Computed values

rev-vdW-DF2 gives the band of the antisymmetric Si-H stretch of SiH3 bonded to Si (2 modes per cell) at the reacting site after the step SiH4(g) → SiH3* + H* (at an adatom and the nearest rest atom (bare Si and bare Si)) on clean Si(111)-2×2 with adatoms (simulation cell of 1.5 nm²) (remark: not checked against measurements; the product may have lower forms) an IR intensity per cell from the dynamic dipole normal to the surface of 0.0 km/mol.

rev-vdW-DF2 gives the band of the N-H stretch of weakly hydrogen-bonded NH bonded to two Si (one mode per cell) at the reacting site before the step N-H* + SiMe3Cl → N-SiMe2Cl* + CH4 on β-Si3N4(0001) with 6.0 NH2 and 6.0 NH per nm² (1.5 nm² cell) (remark: not checked against measurements) an IR intensity per cell from the dynamic dipole normal to the surface of 12 km/mol.